Computed values

| Compound | Space group | Functional | Remark | Formation energy per atom [eV per atom] |
|---|---|---|---|---|
| hexagonal SrInSn | P63/mmc | r2SCAN | - | -0.6 |
| monoclinic Ru6PdNiSi4 | Pm | r2SCAN | doubtful: it includes the strain energy of another functional's geometry | -0.4 |
| Sc3Ga2N5 | I4/mmm | LDA | - | -1.5 |
| Zr2VRu3Si3 | Amm2 | TPSS | doubtful: it includes the strain energy of another functional's geometry | -0.8 |